crystal; system; method; remark; result
SiO₂ film on (112̄0)-oriented 4H-SiC; "Si atom (bonded to 2 O at 1.65 to 1.66 Å, 1 C at 1.89 Å and 1 Si at 2.33 Å; 1.6 Å from the defect's centre; 0.7 Å into the amorphous SiO2 from the interface) at an O vacancy (charge 0; 2.0 Å into the amorphous SiO2 from the interface) in a stack"; HSE06 ΔSCF; "atoms' shifts narrowly missed their lab check; one small model of the interface; the frozen core made Si's shifts 12% too large in test molecules"; ΔEB(Si 2p) relative to the same atom in the defect-free system -0.76 eV
4H-SiC; F–Ti complex (F_{C}–Ti_{Si}), 4H polytype, charge -1, on the C site with 4 Si at 1.89 Å and the Si site with 4 C at 1.89 to 1.90 Å, atom: Si with 1 F at 1.60 Å and 3 C at 1.83 to 1.84 Å, 1.6 Å from the defect; HSE06 ΔSCF on r2SCAN geometries; "such values missed their lab check; the frozen core may make Si's shifts 10 to 20% too large"; "ΔEB(Si 2p) relative to the same site in the perfect lattice 0.52 eV; ΔEB(Si 2p) relative to the perfect-crystal Si site average 0.50 eV"
(001)-oriented monoclinic HfO₂ on amorphous SiO₂; "Si atom (bonded to 4 O at 1.59 to 1.74 Å; 0.0 Å from the defect's centre; 0.6 Å into the amorphous SiO2 from the interface) at a regular Si atom (as a self-trapping site) (charge +2; 0.6 Å into the amorphous SiO2 from the interface) in a stack"; r2SCAN ΔSCF on HSE06 geometries; "atoms' shifts narrowly missed their lab check; one small model of the interface; the frozen core made Si's shifts 12% too large in test molecules"; ΔEB(Si 2p) relative to the same atom in the defect-free system 1.38 eV
nitrided SiO₂/Si(110); "Si atom (bonded to 1 O at 1.64 Å and 3 Si at 2.35 to 2.38 Å; bonded to the added O; 1.1 Å into the Si from the interface) at an N dangling bond (backed by two Si) with O in place of the N (charge 0; 0.1 Å into the amorphous SiO2 from the interface) in a stack"; PBEsol ΔSCF on HSE06 geometries; "atoms' shifts narrowly missed their lab check; one small model of the interface; the frozen core made Si's shifts 12% too large in test molecules"; "BE(Si 2p) − mean BE(Si 2p inside defect-free Si) 0.67 eV; Si 2p core-level shift in the initial-state approximation, relative to the average for atoms inside the silicon in the absence of the defect 0.29 eV; final-state component of the Si 2p CLS (vs. defect-free Si interior average) 0.38 eV"